DFT results

the gas-phase dissociative ionization e⁻ + SiH3(NC4H8) → SiH3 + NC4H8⁺ (rearranged) + 2 e⁻, ligand: pyrrolidino by CCSD(T)//ωB97X-D3(BJ) (remark: not checked against measurements) → Eth (thermochemical, 0 K) 9.02 eV
gaseous NiCpF, name: (cyclopentadienyl)fluoronickel by ωB97M-V without VV10//ωB97X-D3(BJ) → dipole moment 3.69 D
gaseous Zn(dmp), name: (3-dimethylaminopropyl)zinc by ωB97M-V//ωB97X-D3(BJ) (remark: not checked against measurements) → AIE 5.63 eV
Si (silicon), Al_i migration, path: the lowest for long-range travel, charge +1 by DFT-PBEsol (remark: a rival form or path lies close; the same calculation in r2SCAN missed its lab check) → minimum eigenvalue of ΔPij = Pij(saddle) − ⟨Pij(ground state)⟩, averaged over orientations, P being the elastic dipole tensor (positive for expansion) -2.7 eV, middle eigenvalue of ΔP = P_saddle − ⟨P_ground state⟩, with ⟨ ⟩ the average over orientations (positive for lattice expansion) -1.2 eV, largest principal value of the saddle-point elastic dipole tensor relative to the orientationally averaged ground-state dipole tensor (positive for lattice expansion) 5.5 eV
Si DB with three C nearest neighbours near the interface of SiO2/4H-SiC, polar faces, 0.8 Å inside 4H-SiC from interface 1, SiO2/4H-SiC on the (0001) Si face by DFT-HSE06 (remark: one site in one model; this method failed its lab check) → defect level (0/-1) above EV of a-SiO2 5.23 eV, (0/-1) charge transition level below the CBM of amorphous SiO2 2.24 eV
gaseous [Ga(SiH3)3]2 by PBE0-D3(BJ) → r_min(Ga–Si), centre to ligand 2.389 Å, longest Ga–Si distance from central atom to ligand 2.594 Å, q_IAO of the central Ga -0.05 e, atoms-in-molecules (AIM) charge of the central Ga atom 0.24 e, M···M distance (M = central atom) 2.549 Å
orthorhombic CuS2 (copper disulfide) (space group Pnnm), relaxed using the r2SCAN functional, c the shortest axis and b the longest by HSE06 + Boltzmann transport with a constant relaxation time (remark: the same calculation in r2SCAN missed its lab check on Hall coefficients for a constant mean free path) → ordinary Hall coefficient R0 at 295 K in a weak field parallel to a (negative for electron-like carriers) 1.76 ×10⁻¹⁰ m³/C, ordinary RH (B ∥ b, B → 0, 295 K) 1.88 ×10⁻¹⁰ m³/C, ordinary weak-field Hall coefficient at 295 K with the field along the c axis (negative for electron-like carriers) 2.95 ×10⁻¹⁰ m³/C, ordinary ⟨RH⟩ (295 K, B → 0, orientation average) 2.20 ×10⁻¹⁰ m³/C
interfacial O in the Cu(111)/Si3N4(0001) coincidence interface (beta polymorph of Si3N4), interfacial solute density of one atom per 0.50 nm², 9:1 surface cells in coincidence at 0°, Si3N4 side strained by -0.3% and -0.3% by DFT-PBEsol (remark: the same calculation in r2SCAN missed its lab check; an idealized interface, with no sites tried inside the Si3N4; the conductor would break within itself first; the fracture surfaces are metastable; includes a transfer of charge that parted faces wouldn't have) → ΔW_sep per solute atom (Rice-Wang), solute on the Si3N4 fracture surface, negative for embrittlement 1.85 eV
rock-salt MgO with 1 Be for Mg in 16 formula units, (111) film at +1% biaxial strain, space group Cm, pseudocubic axes a ≤ b ≤ c by DFT (LDA) (remark: not checked against measurements; includes local shifts around the defects) → average polar displacement of Mg along a 0.017 Å, average polar displacement of Mg along b 0.017 Å, polar displacement parallel to c averaged over magnesium sites 0.017 Å, ionic contribution to the polarization based on formal charges 11.3 μC/cm²
CH3CH2OH(ads) → CH2CH2OH(ads) + H(ads) on Rh(111) at a Cl precoverage of 6.0 nm⁻², in-plane cell area 1.01 nm² by optB88-vdW//rev-vdW-DF2 (remark: the same calculation in rev-vdW-DF2 missed its lab check on clean surfaces' barriers; any barrier to entering the layer is left out) → Ea,app (from the gas-phase reactant) -0.03 eV
zinc blende GaN with Lu on 41.7% of the cation sites, stress-free, one quasi-random Ga28Lu20N48 cell by DFT (LDA) (remark: not checked against measurements) → energy above the wurtzite phase 69.4 meV per formula unit
gas-phase dissociative ionization e⁻ + HfCl3(acac) → HfCl3 + acac⁺ (rearranged) + 2 e⁻, acac: acetylacetonato by ωB97M-V//ωB97X-D3(BJ) (remark: not checked against measurements) → Eth (thermochemical, 0 K) 13.87 eV
reaction Ir(MeCp)(chd)* → Ir(chd)* + (MeCp)* on Ir(211), chd: 1,3-cyclohexadiene by rev-vdW-DF2 (remark: this method puts whole depositions too far uphill) → ΔE of reaction with adsorbates at infinite separation -1.39 eV
AlSb (aluminum antimonide), B_Al by DD-RSH-CAM → sole stable charge state 0.00 e
(111) face of bare copper, ordered monolayer of the alcohol C12H26O (R-OH → RO* + ½ H2, R = dodecyl), surface density 3.64 molecules per nm², 1 in each cell by BEEF-vdW on rev-vdW-DF2 geometries (remark: this kind of calculation missed its lab check; such changes were mostly too negative) → ΔWF upon coating -1.38 eV
gaseous Se(NMe2)2 by PBE0-D3(BJ) → Se-L bond length (L bound through N) 1.828 Å, q_IAO of the central Se 0.43 e, atoms-in-molecules (AIM) charge of the central Se atom 0.74 e
OH-terminated α-cristobalite SiO2(101) bearing 4.9 single Si–OH groups per square nanometer, C atom (in a molecule with no bond to the surface; bonded to H, 2 C and Ru; one of 10 alike) of intact adsorbed RuCp2, surface coverage 0.61 nm⁻² by HSE06 ΔSCF on r²SCAN+rVV10 geometries (remark: not checked against measurements) → core-level C 1s binding-energy shift (relative to C bonded to H, 2 C and Ru in gaseous RuCp2) 0.12 eV
low-density amorphous InGaZnO4 (5.24 g/cm³), O atom (bonded to 1 In and 3 Zn; 3.96 Å from the defect) at interstitial H (charge -1; as H on metal; nearest metals In at 1.8 Å, In at 1.9 Å, Zn at 2.6 Å, Ga at 2.8 Å and In at 3.4 Å) by DFT-r2SCAN (remark: such values missed their lab check; a learned potential made the glass; usually not the lowest form at this charge; includes a lasting rearrangement of the glass) → electric quadrupole coupling constant C_Q of the O-17 nucleus 1.95 MHz, quadrupolar asymmetry 0.59
gas-phase reaction SiH3Ph → SiH3 + Ph by a collision-limit estimate on ωB97M-V//PBE0-D3(BJ) (remark: not checked against measurements) → upper limit of log10 k∞ (k∞ in s⁻¹) at 200 °C -26.8, upper limit of log10 k∞ (k∞ in s⁻¹) at 300 °C -18.8, upper limit of log10 k∞ (k∞ in s⁻¹) at 400 °C -13.2
dissociation of adsorbed cyclo[C(CCH2)CCHCHCH] into cyclo[C(CCH)CCHCHCH]* and H* on Ni/Si-terminated NiSi(111) by rev-vdW-DF2 (remark: this method missed its lab check) → activation barrier relative to the adsorbed reactant 1.07 eV
hexagonal InAs (indium(III) arsenide) (space group P6_3mc), γ-line for a rigid shift of 1/3[-1-123] on the (11-22) plane, cut between adjacent atomic planes with a spacing of 1.38 Å by DFT-r2SCAN → length of the slip vector, b 8.293 Å
surface reaction Ti(NH3)Br4_ads → Ti(NH2)Br4_ads + H_ads on TiN(100), N/Ti termination by optB88-vdW//rev-vdW-DF2 (remark: the same calculation in rev-vdW-DF2 missed its lab check; a much lower path may exist) → activation barrier relative to the adsorbed reactant 1.70 eV
unsupported 6-cation-layer ZrO2 (001) slab cleaved from the centrosymmetric orthorhombic Pbcn phase, indexed with a = 5.0 Å, b = 5.6 Å, c = 5.2 Å, coverage of 1 H2O per 28 Å² on each surface by one-shot HSE06 on r²SCAN+rVV10 orbitals and geometries (remark: the same calculation in r2SCAN+rVV10 missed its lab check; the Pbcn crystal isn't quite a minimum; it may have no barrier to the lower form; rough, as the bare film leaves this phase; only metastable) → ΔE per adsorbed H2O with respect to the clean film (negative when adsorption is favored) -1.262 eV
surface reaction CH2CH_ads → CH2C_ads + H_ads on CoSi(100), Co/Si termination by harmonic transition-state theory on r²SCAN+rVV10//rev-vdW-DF2 (remark: the same calculation in rev-vdW-DF2 missed its lab check on barriers; the slab's lower magnetic state isn't used) → log10 of the forward rate constant in s⁻¹ at 200 °C 1.6, log10 of the forward rate constant in s⁻¹ at 300 °C 3.7, log10 of the forward rate constant in s⁻¹ at 400 °C 5.1, log10 of the reverse reaction rate per site in s⁻¹ at unit coverages and 300 °C 9.3
Zn2SiO4 in the amorphous state, reaction Si-O + HF → Si-F + H-O of one molecule with one Si-O bond, at one 1.64 Å bond between the attacked Si (bonded to 4 O) and the leaving O (bonded to 1 Si and 2 Zn, at 108° and 125° to the bond), selected for its low transition state by r²SCAN+rVV10 (remark: a learned potential made the glass; other bonds change too; the molecule is no longer intact at the start; includes a lasting rearrangement of the glass) → zero-point contribution to the precursor-state energy (referenced to the gas-phase molecule and pristine glass) 0.05 eV
amorphous In-Ga-Zn oxide (In:Ga:Zn = 3:2:1), O atom (bonded to 3 In; 2.92 Å from the defect) at interstitial H (charge -1; as H on metal; nearest metals Ga at 1.6 Å, In at 2.5 Å, In at 2.7 Å, Ga at 3.2 Å and Ga at 3.3 Å) by DFT-r2SCAN (remark: not checked against measurements; a learned potential made the glass; usually not the lowest form at this charge; includes a lasting rearrangement of the glass; without the cell's charged background, about 0.2 eV higher per unit of positive charge; with the core hole its sign may differ) → initial-state O 1s core-level binding energy shift relative to the O average in the defect-free film 0.21 eV, O 1s binding energy shift in the initial-state approximation, relative to the same atom without the defect 0.09 eV
Ca and Si co-doped wurtzite AlN (4.17% and 4.17% of cation sites, respectively), fully relaxed, single Al44Ca2Si2N48 SQS by DFT-r2SCAN → ε⊥(0) relative to c at fixed strain 8.03, c-axis static dielectric constant, strain-clamped 9.48
SiGe (F-43m) with Ga on 3.7% of the Ge sites (8.7×10²⁰ cm⁻³), ordered alloy, periodic array of neutral dopants, at the undoped r2SCAN lattice, no spin-orbit coupling by LAK on r²SCAN geometries (remark: not checked against measurements) → rms hole–defect scattering matrix element of the dopant multiplied by supercell volume Ω, for q = 0.65 Å⁻¹ at 0.43 eV from the valence band maximum 41 eV Å³
gas-phase dissociation Ta(NtBu)H3⁻ → TaH3 + NtBu⁻ by ωB97M-V//ωB97X-D3(BJ) (remark: not checked against measurements) → reaction energy for dissociation at 0 K 7.05 eV
polar orthorhombic HfO2 (S.G. 29, Pca21), 1.56% O site vacancies, uncompensated, (111) film at +2% biaxial strain, Hf32O63 cell, uniform polarization reversal with oxygen crossing the cation planes, through Pbcm by r²SCAN+rVV10 → mean displacement of the anion sublattice relative to the cation sublattice 0.741 Å, average dynamical charge per anion along the switching path -2.05 e
the reaction SiClF3* → SiF3* + Cl* on Si-terminated C49-TiSi2(021) (axes a < c < b) by r²SCAN+rVV10//rev-vdW-DF2 (remark: not checked against measurements) → ΔE of reaction with adsorbates at infinite separation -1.17 eV
the reaction RuO(chd)* → RuO* + chd* on Ru(0001), chd: 1,3-cyclohexadiene by optB88-vdW//rev-vdW-DF2 (remark: this method puts whole depositions too far uphill) → ΔE of reaction with adsorbates at infinite separation 0.20 eV